DFT results

| Formula | Symmetry | Case | Method | Remark | Result |
|---|---|---|---|---|---|
| Y_W with adjacent adsorbed H in monolayer 2H-WS2 without substrate | - | - | HSE06 hybrid DFT | the same atoms are lower as another defect; such sites, shapes and spins missed their lab check | Bader charge of the Y atom (charge 0) 1.76 e; distance from the H atom to its nearest neighbour, S (charge 0) 1.35 Å; height of the H atom above the sheet's outer atomic plane (charge 0) 1.19 Å; Bader charge of the H atom (charge 0) 0.08 e; net spin moment (charge -1) 1 μB; distance from the Y atom to its nearest neighbour, S (charge -1) 2.58 Å |
| YF3(010) plus one YF3 unit | - | added Y atom (originally bonded to 6 F) carrying 3 acac (the surface has 3 F fewer), periodic surface cell, 1.66 nm² in area | r²SCAN+rVV10 | - | Bader charge of the Y atom 2.35 e; total Bader charge of the ligands -2.24 e; outward displacement of the Y atom 0.26 Å; length of the Y atom's shortest bond to the surface 2.28 Å; number of the Y atom's remaining bonds to the surface 3 |
| ordered AlSb0.75As0.25 | P-43m | Y dopant on an Al site, ordered phase of the alloy | r²SCAN+rVV10 | - | Bader charge of the Y atom (defect charge 0) 1.75 e |